DFT results

| Formula | Space group | Theory | Volume per atom [A^3/atom] |
|---|---|---|---|
| AuPd₂Si₄ | R-3m | GGA-PBEsol | 16.2 |